{"formula": "amorphous form of InGaZnO4", "case": "O atom (bonded to 1 In, 2 Ga and 1 Zn; 4.00 Å from the defect) at interstitial H (charge +1; as a hydroxyl; nearest metals Zn at 2.4 Å, Zn at 2.5 Å, Zn at 2.5 Å, In at 2.7 Å and Ga at 2.9 Å)", "xc": "LAK on r2SCAN geometries", "remark": "such values missed their lab check; a learned potential made the glass", "¹⁷O C_Q [MHz]": 3.11}